| Formula | System | Functional | Remark | Integrated IR absorption intensity per cell, polarised along the surface normal [km/mol] |
|---|---|---|---|---|
| Si(001)-2×1 with adsorbed H on all spectator sites | band of the rock of BH2 bonded to Ge and Si (mixed with the twist of BH2 bonded to Ge and Si; one mode per cell) at the reacting site after the step B2H6(g) → BH3* + BH3(g) (at the two atoms of one dimer (bare Si and bare Ge)), lateral cell size 2.4 nm² | GGA-PBEsol | not checked against measurements; the product may have lower forms | 0.0 |
| alpha-cristobalite SiO₂ (101) surface carrying 4.9 × 10¹⁴ NH₂/cm² | band of the wag of NH2 bonded to Hf and Si (the higher in wavenumber of 2 such; one mode per cell) at the reacting site after the step N-H* + HfCl4 → N-HfCl3* + HCl, lateral cell size 1.6 nm² | GGA-PBEsol | not checked against measurements; one of several forms of this termination; the product may have lower forms | 82 |